r²SCAN gives V_O–H complex with a single H in low-density a-InGaZnO₄ (density 4.75 g/cm³) (charge state q = 0, H with one Zn neighbor at 1.75 Å, In neighbors at 1.98 and 2.02 Å and the closest O 2.55 Å away) (remark: a learned potential made the glass) a Bader charge of H of -0.47 e.